When a short-circuited Pt(111)/wurtzite Al0.67Sc0.33N(0001)/Pt(111) capacitor (10 cation planes thick, ordered alloy with zigzag chains of the rarer cation, fcc Pt strained to fit the film, abrupt single-domain model, at the interface that the polarization points away from) is calculated with r2SCAN+rVV10 (remark: not checked against measurements), the interfacial N–Pt contact density (N in the film, Pt in the electrode) is 10.9 per nm², the shortest contact distance between film N and electrode Pt atoms is 2.09 angstrom, the average N–Pt contact length (N in the film, Pt in the electrode) is 2.12 angstrom, the interfacial Sc–Pt contact density (Sc in the film, Pt in the electrode) is 14.5 per nm², the shortest contact distance between film Sc and electrode Pt atoms is 2.66 angstrom and the average Sc–Pt contact length (Sc in the film, Pt in the electrode) is 3.32 angstrom.